Calculated properties

Within transition-state theory on r2SCAN+rVV10, Hf(NO3)4 adsorbed on wurtzite CoO(0001) with 5.7 bridging OH per nm² (a model of cobalt's native oxide) (1.40 nm² cell) (remark: not checked against measurements; includes a rearrangement of the surface; the adsorbed molecule has a nearly broken bond) is found to have a Arrhenius activation energy of molecular desorption (250 °C) of 2.78 eV, a log10 of the prefactor of molecular desorption in s⁻¹ (250 °C) of 18.3, a log10 of the rate constant of molecular desorption in s⁻¹ (150 °C) of -14.9, a log10 of the rate constant of molecular desorption in s⁻¹ (250 °C) of -8.5, a log10 of the rate constant of molecular desorption in s⁻¹ (350 °C) of -4.2 and a log10 of the rate constant of molecular desorption in s⁻¹ (450 °C) of -1.1.
Within transition-state theory on r2SCAN+rVV10, the reaction Ru(tmm)(CO)3 → Ru(tmm)(CO)2* + CO* (Ru(tmm)(CO)3 = tricarbonyl(trimethylenemethane)ruthenium) at a full inhibitor layer of pentanenitrile (bound by BuCN → C5H8N* + ½ H2; 2.8 per nm²) on clean TiN (100) facet (cell footprint 1.78 nm², gas pressure set to 10 Pa) (remark: not checked against measurements; from a constrained structure, not a true saddle; its electronic state is in doubt; the product can fall back, so it assumes a further step that takes 1 s; with estimated vibrations) is found to have a log10 of the net rate per site in s⁻¹, ignoring competing reactions (150 °C) of -10.3, a log10 of the net rate per site in s⁻¹, ignoring competing reactions (250 °C) of -10.9 and a log10 of the net rate per site in s⁻¹, ignoring competing reactions (350 °C) of -11.3.
Within transition-state theory on r2SCAN+rVV10, the reaction MoOCl4 → MoOCl3* + Cl* at a full inhibitor layer of aniline (bound by aniline → C6H6N* + ½ H2; 2.7 per nm²) on clean (110) surface of tungsten (cell footprint 1.48 nm², gas pressure set to 10 Pa) (remark: not checked against measurements; with estimated vibrations) is found to have a log10 of the net rate per site in s⁻¹, ignoring competing reactions (250 °C) of -14.3, a log10 of the net rate per site in s⁻¹, ignoring competing reactions (400 °C) of -8.2 and a log10 of the net rate per site in s⁻¹, ignoring competing reactions (550 °C) of -4.3.
Within r2SCAN+rVV10, a full inhibitor layer of aniline (bound by aniline + OH* → C6H6N* + H2O) on GaN(0001), with OH on three in four of the top Ga atoms and H2O on the rest (1.05 nm² cell, 2.9 molecules per nm²) (remark: sensitive to the site; some protons have moved; the slab has a lower form; this layer may not form) is found to have a highest occupied level of the slab (relative to vacuum) of -5.92 eV and a lowest unoccupied level of the slab (relative to vacuum) of -3.06 eV.
Within rev-vdW-DF2//r2SCAN+rVV10, the reaction O-[C4H12NSi]* + Hf(OiPr)4 → O-Hf(OiPr)3* + [C4H12NSi]OiPr (Hf(OiPr)4 = tetraisopropoxohafnium) at a full inhibitor layer of bis(dimethylamino)dimethylsilane (bound by SiMe2(NMe2)2 + H* → SiC4H12N* + C2H7N; 1.7 per nm²), less one molecule per cell, on amorphous HfO2 with 6.7 OH per nm² (1.19 nm² cell) (remark: not checked against measurements; one patch of a glass that a learned potential made) is found to have a transition-state energy (relative to the separated reactants) of -0.03 eV, a reaction energy (from the separated reactants to the adsorbed products) of -0.93 eV and a reaction energy (from the separated reactants to the separated products) of -0.09 eV.
The reaction [C6H13S]* + MoO2Cl2 → Cl* + [C6H13S]MoO2Cl* at a full inhibitor layer of hexanethiol (bound by HexSH → C6H13S* + ½ H2; 5.9 per nm²), less one molecule per cell, on clean (110) surface of molybdenum (cell footprint 1.54 nm², gas pressure set to 10 Pa) was studied in transition-state theory on optB88-vdW//r2SCAN+rVV10 (remark: not checked against measurements; from a constrained structure, not a true saddle; other bonds change too; the adsorbed precursor is ionized, so this holds only at about one per cell; the reference layer relaxed to a lower form; the top may be a constrained point on the way into the layer; with estimated vibrations), where its log10 of the net rate per site in s⁻¹, ignoring competing reactions (250 °C) equals -3.7, its log10 of the net rate per site in s⁻¹, ignoring competing reactions (400 °C) equals -2.9 and its log10 of the net rate per site in s⁻¹, ignoring competing reactions (550 °C) equals -2.4.
The reaction C4H10O3P* + H* → BuPO3H2 at a full inhibitor layer of butylphosphonic acid (bound by BuPO3H2 + OH* → PC4H10O3* + H2O; 1.4 per nm²) on model native oxide of W: a-WO3, 4.1 OH nm⁻² (surface cell area 1.46 nm²) was studied in ωB97M-V//r2SCAN+rVV10 (remark: r2SCAN+rVV10 missed its lab check on layers' densities and losses; one patch of a glass that a learned potential made; the reference surface relaxed to a lower form), where its activation barrier equals 0.22 eV, its reaction energy (to the adsorbed products) equals 0.18 eV, its reaction energy (to the separated products) equals 2.66 eV and its desorption energy of the gaseous product equals 2.48 eV.
The reaction O-H* + MoCl5 → O-MoCl4* + HCl at a full inhibitor layer of octylphosphonic acid (bound by OctPO3H2 + OH* → PC8H18O3* + H2O; 4.1 per nm²), less one molecule per cell, on a-SiO2 with a surface OH coverage of 4.1 per nm² (surface cell area 1.45 nm²) was studied in rev-vdW-DF2//r2SCAN+rVV10 (remark: not checked against measurements; one patch of a glass that a learned potential made; the reference layer relaxed to a lower form; the slab has a lower form), where its reaction energy (from the separated reactants to the adsorbed products) equals -0.58 eV.
Within transition-state theory on HSE06-D3(BJ)//r2SCAN+rVV10, (benzene)(1,3-cyclohexadiene)ruthenium adsorbed on hydroxylated monoclinic ZrO2(-111), with 4.5 bridging OH per nm² (1.33 nm² cell, gas at 10 Pa) (remark: not checked against measurements) is found to have a log10 of the equilibrium fractional coverage by the intact molecule, ignoring reactions (250 °C) of -3.5.
The reaction N-H* + Hf(NMe2)4 → N-Hf(NMe2)3* + HNMe2 (Hf(NMe2)4 = tetrakis(dimethylamido)hafnium) at a full inhibitor layer of benzoic acid (bound by PhCOOH + NH2* → C7H5O2* + NH3; 4.3 per nm²), less one molecule per cell, on a-Si3N4 with an areal density of 4.3 per nm² for NH2 and 4.3 per nm² for NH (surface cell area 1.16 nm²) was studied in rev-vdW-DF2//r2SCAN+rVV10 (remark: not checked against measurements; its edge-sharing tetrahedra may be unusually reactive; one patch of a glass that a learned potential made; the slab has a lower form), where its reaction energy (from the separated reactants to the adsorbed products) equals 2.82 eV and its reaction energy (from the separated reactants to the separated products) equals 1.12 eV.
The reaction Hf(NMe2)4 → Hf(NMe2)3* + NMe2* (Hf(NMe2)4 = tetrakis(dimethylamido)hafnium) at a full inhibitor layer of aniline (bound by aniline → aniline*; 0.9 per nm²) on amorphous Al2O3 with 7.2 F per nm² (1.11 nm² cell) was studied in optB88-vdW//r2SCAN+rVV10 (remark: not checked against measurements; in the adsorbed product the ligand only bridges to the surface; one patch of a glass that a learned potential made; the slab has a lower form), where its reaction energy (from the separated reactants to the adsorbed products) equals -2.01 eV.
The reaction C5H14NSi* → CH3* + C4H11NSi* at a full inhibitor layer of (dimethylamino)trimethylsilane (bound by SiMe3(NMe2) → SiC5H14N* + ½ H2; 2.0 per nm²) on bare Co(0001) (1.47 nm² cell) was studied in transition-state theory on optB88-vdW//r2SCAN+rVV10 (remark: r2SCAN+rVV10 missed its lab check on layers' densities and losses; faster ways of decomposing weren't searched; the product can fall back, so it assumes a further step that takes 1 s; the products may lie far above their lowest places; with estimated vibrations), where its log10 of the net rate per site in s⁻¹, ignoring competing reactions (150 °C) equals -3.3, its log10 of the net rate per site in s⁻¹, ignoring competing reactions (250 °C) equals -2.9, its log10 of the net rate per site in s⁻¹, ignoring competing reactions (350 °C) equals -2.6 and its log10 of the net rate per site in s⁻¹, ignoring competing reactions (450 °C) equals -2.4.
Within transition-state theory on r2SCAN+rVV10, the reaction C2H3O2* + H2O → AcOH + OH* at a full inhibitor layer of acetic acid (bound by AcOH → C2H3O2* + H*; 3.2 per nm²) on bare C54-TiSi2(001) slab (cell footprint 1.57 nm², gas pressure set to 10 Pa) (remark: this method missed its lab check on layers' densities and losses; the slab has a lower form) is found to have a log10 of the reverse rate constant in s⁻¹ (250 °C) of 11.5, a Arrhenius activation energy of desorption of the gaseous product (250 °C) of 1.32 eV, a log10 of the prefactor of desorption of the gaseous product in s⁻¹ (250 °C) of 17.4, a log10 of the rate constant of desorption of the gaseous product in s⁻¹ (250 °C) of 4.7 and a log10 of the reaction probability per collision (250 °C) of -9.0.
The reaction Hacac → C5H8O2* (in which its C bonds to the surface's N; Hacac = acetylacetone (enol)) on pristine cubic TaN(100), distorted (surface cell area 1.54 nm²) was studied in RPBE//r2SCAN+rVV10 (remark: not checked against measurements; a structure isn't fully relaxed; its electronic state is in doubt; the ideal slab's distortion is peculiar to this cell), where its reaction energy (from the separated reactants to the adsorbed products) equals -0.38 eV.
Within rev-vdW-DF2//r2SCAN+rVV10, the reaction Hf(NMe2)4 → C8H23HfN4* + H* (by C-H scission; Hf(NMe2)4 = tetrakis(dimethylamido)hafnium) at a full inhibitor layer of octylphosphonic acid (bound by OctPO3H2 → PC8H18O3* + ½ H2; 5.7 per nm²), less one molecule per cell, on clean (0001) surface of ruthenium (surface cell area 1.57 nm²) (remark: not checked against measurements; from a constrained structure, not a true saddle; the reference layer relaxed to a lower form) is found to have a transition-state energy (relative to the separated reactants) of 6.20 eV, an activation barrier (from the adsorbed state) of 6.83 eV and a shift of the transition-state energy by the inhibitor (inhibited less uninhibited surface, each at its best site) of 9.04 eV.
The reaction Ru(EtCp)2 → C14H17Ru* + H* (by C-H scission, and then H2O leaves to the gas; Ru(EtCp)2 = bis(ethylcyclopentadienyl)ruthenium) at a full inhibitor layer of 3-hexyne (bound by hexyne + H* → C6H11*; 2.7 per nm²), less one molecule per cell, on a-MoO3 with 4.1 OH/nm² (Mo native oxide model) (cell footprint 1.46 nm², gas pressure set to 10 Pa) was studied in transition-state theory on r2SCAN+rVV10 (remark: not checked against measurements; from a constrained structure, not a true saddle; one patch of a glass that a learned potential made; with estimated vibrations), where its log10 of the net rate per site in s⁻¹, ignoring competing reactions (150 °C) equals -7.0, its log10 of the net rate per site in s⁻¹, ignoring competing reactions (250 °C) equals -5.9 and its log10 of the net rate per site in s⁻¹, ignoring competing reactions (350 °C) equals -5.1.
An inhibitor layer of pyridine (bound by pyridine → pyridine*) on disordered RuO2 adlayer on Ru(0001) with surface OH coverage of 3.8 per nm² (model of native RuOx on Ru) (surface cell area 1.57 nm²) was studied in r2SCAN+rVV10 (remark: this method missed its lab check on layers' densities and losses; one patch of a glass that a learned potential made), where its reaction energy per added molecule (from 0 to 0.6 per nm²) equals -1.69 eV.
The reaction [C4H7O2]* + Ru(EtCp)2 → EtCp* + [C4H7O2]Ru(EtCp)* (Ru(EtCp)2 = bis(ethylcyclopentadienyl)ruthenium) at a full inhibitor layer of butanoic acid (bound by nPrCOOH → C4H7O2* + ½ H2; 6.1 per nm²) on clean (111) surface of copper (surface cell area 1.48 nm²) was studied in optB88-vdW//r2SCAN+rVV10 (remark: not checked against measurements; a surface atom is drawn up, over an unknown barrier; from a constrained structure, not a true saddle), where its transition-state energy (relative to the separated reactants) equals 6.47 eV and its activation barrier (from the adsorbed state) equals 7.14 eV.
Within transition-state theory on optB88-vdW//r2SCAN+rVV10, the reaction Ru(EtCp)2 → Ru(EtCp)* + EtCp* (Ru(EtCp)2 = bis(ethylcyclopentadienyl)ruthenium) on La2O3(0001) (hexagonal, hydroxylated, 10.0 OH/nm²) (cell footprint 1.20 nm², gas pressure set to 10 Pa) (remark: r2SCAN+rVV10 missed its lab check on sticking probabilities; crowded by its periodic images; the saddle covers only part of the step; the slab has a lower form; the surface has many forms, and lower ones may exist; with estimated vibrations) is found to have a log10 of the rate constant of the reaction from the adsorbed state in s⁻¹ (250 °C) of -13.3.
The reaction Mo(CO)6 → Mo(CO)5* + CO* on CoSi2(111) terminating in a Si-Co-Si sandwich layer, without adsorbates (surface cell area 1.10 nm²) was studied in RPBE//r2SCAN+rVV10 (remark: r2SCAN+rVV10 missed its lab check on barriers; a higher saddle may lie on the way; other bonds change too), where its transition-state energy (relative to the separated reactants) equals 1.70 eV.
Within transition-state theory on optB88-vdW//r2SCAN+rVV10, B2H6 adsorbed on Si0.5Ge0.5(100)-(2×1):H (1 H per dimer atom) (surface cell area 1.22 nm²) (remark: not checked against measurements; one random arrangement of the alloy) is found to have a log10 of the rate constant of molecular desorption in s⁻¹ (150 °C) of 12.3, a log10 of the rate constant of molecular desorption in s⁻¹ (250 °C) of 12.7, a log10 of the rate constant of molecular desorption in s⁻¹ (350 °C) of 12.9 and a log10 of the rate constant of molecular desorption in s⁻¹ (450 °C) of 13.1.
Within transition-state theory on optB88-vdW//r2SCAN+rVV10, the reaction MoCl5 → MoCl4* + Cl* at a full inhibitor layer of (dimethylamino)trimethylsilane (bound by SiMe3(NMe2) + H* → SiC3H9* + C2H7N; 2.8 per nm²) on (0001) facet of wurtzite-type ZnO bearing 5.6 bridging hydroxyl (OH) groups per square nanometer (cell footprint 1.44 nm², gas pressure set to 10 Pa) (remark: not checked against measurements; from a constrained structure, not a true saddle; in the adsorbed product the ligand only bridges to the surface; the polar slab has an unscreened field; the product can fall back, so it assumes a further step that takes 1 s; the top may be a constrained point on the way into the layer; with estimated vibrations) is found to have a log10 of the net rate per site in s⁻¹, ignoring competing reactions (250 °C) of -13.3, a log10 of the net rate per site in s⁻¹, ignoring competing reactions (400 °C) of -13.6 and a log10 of the net rate per site in s⁻¹, ignoring competing reactions (550 °C) of -13.8.
The reaction Ru(tmm)(CO)3 → Ru(tmm)(CO)2* + CO (Ru(tmm)(CO)3 = tricarbonyl(trimethylenemethane)ruthenium) on Cl-passivated Si(100)-2×1 with each dimer atom bonded to one Cl (surface cell area 1.18 nm²) was studied in r2SCAN+rVV10, where its length of the new Ru-Cl bond in the product equals 2.55 Å.
Within r2SCAN+rVV10, the reaction Si-H* + MoF6 → Si-F* + MoHF5 on (0001) face of 4H-SiC with a single hydrogen atom on every outermost silicon (surface cell area 0.98 nm²) (remark: on the hexagonally stacked one of this polytype's two terraces) is found to have a length of the new Si-F bond in the product of 1.60 Å.
Within optB88-vdW//r2SCAN+rVV10, the reaction Mo(MeCp)(CO)2(NO) → Mo(MeCp)(CO)(NO)* + CO (Mo(MeCp)(CO)2(NO) = dicarbonyl(methylcyclopentadienyl)(nitrosyl)molybdenum) on a-Ta2O5 with a surface OH coverage of 4.7 per nm² (surface cell area 1.27 nm²) (remark: not checked against measurements; one patch of a glass that a learned potential made; other bonds change too; the slab has a lower form) is found to have a reaction energy (from the separated reactants to the adsorbed products) of -0.27 eV, a reaction energy (from the separated reactants to the separated products) of -0.02 eV and a desorption energy of the gaseous product of 0.25 eV.